Computed values

[r2SCAN] CoTi3Se6 (R-3): main component V_zz of the EFG tensor at Co = 1.70 ×10²¹ V/m², η_Q(Co) = 0.17, absolute value of eQV_zz/h at the cobalt nucleus = 17.3 MHz, frequency of the uppermost Co NQR line = 3.70 MHz, main component V_zz of the EFG tensor at Se = 5.62 ×10²¹ V/m², η_Q(Se) = 0.05
[r2SCAN] Ag2AlCr2S6 (C2/m, #12): average Bader volume of Ag = 27.0 Å^3, average Bader volume of Al = 4.4 Å^3, average Bader volume of Cr = 9.3 Å^3, average Bader volume of S = 24.5 Å^3
[HSE06] KBi (P21/c): calculated electronic band gap = 0.82 eV
[r2SCAN+U shifted to the HSE06 gap] MgV2O2F6 (C2, #5): long-wavelength refractive index = 1.74, electronic dielectric constant = 3.03, refractive index at 589 nm = 1.80, Δn (long-wavelength limit) = 0.302, double refraction for 589 nm light = 0.369, ν_d = 14